1. m-phase Hf0.5Zr0.5O2 (P21/c) with a tin content of 6.25% of all cations, in-plane lattice fixed to the polar phase's (111) plane at 0% biaxial strain, most stable orientation of this phase, one Hf15Zr15Sn2O64 special quasirandom structure: r2SCAN+rVV10 (remark: the monoclinic phase is strongly distorted) average first-shell bond length of Zr 2.126 Å